At the HSE06 on r²SCAN geometries level, a Zn atom (bonded to 4 O; 3.94 Å from the defect) at an O vacancy (charge 0; the missing O was bonded to 2 Ga and 1 Zn; nearest metals Zn at 1.6 Å, Ga at 1.8 Å, Ga at 1.8 Å, Zn at 3.2 Å and In at 3.4 Å) in a-InGaZnO4 obtained at a quenching rate of 270 K ps⁻¹ (remark: such values missed their lab check; a learned potential made the glass) shows a zinc-67 quadrupolar coupling C_Q of -19.6 MHz.

According to rev-vdW-DF2//r²SCAN+rVV10, the etch step (*O)SiF3 + HF(g) → *OH + SiF4(g) (HF breaking the last Si-O back bond; once the site has reacted with 2 HF) on a-SiO2 with a free-OH surface coverage of 1.4 groups/nm² (initial d(Si-F) = 1.56, 1.57, 1.58 Å and d(Si-O) = 1.59 Å at the reacting Si, 1.59 Å bond broken, cell area 1.45 nm²) (remark: r2SCAN+rVV10 missed its lab check on barriers; one patch of a glass that a learned potential made; one site of one small amorphous model; the surface is metastable, as it has a lower form) has an activation energy Ea with respect to the adsorbed reactant state of 1.04 eV, a transition-state energy minus the sum of the isolated reactant energies of 0.60 eV, a transition-state energy relative to the adsorbed products of 0.78 eV and a largest forward energy span between any two states of the reaction profile, including desorption of 1.04 eV.